Computed values

When the reaction O-Sb(NMe2)2* + O → O-Sb(NMe2)(NMeCH2)* + OH (hydrogen abstraction by a radical; following O-H* + Sb(NMe2)3 → O-Sb(NMe2)2* + HNMe2; the grafted Sb is bonded to one O of the surface) on α-cristobalite SiO2(101) with 4.9 single silanols per nm² (1.63 nm² cell) is calculated with rev-vdW-DF2//r2SCAN+rVV10 (remark: not checked against measurements), the reaction energy with both reactants and products at infinite separation is -0.73 eV.